DFT results

Compound & Space group & Method & Site magnetic moment (max.) [μB] & Magnetization [T] & Energy gain of the FM state over the most stable alternative spin configuration [meV per magnetic atom] \\
\hline
GdSeF & #129 & r2SCAN & 6.93 & 0.00 & -1 \\
Sr4Os6O19 & I23 & r2SCAN & 0.64 & 0.00 & -57 \\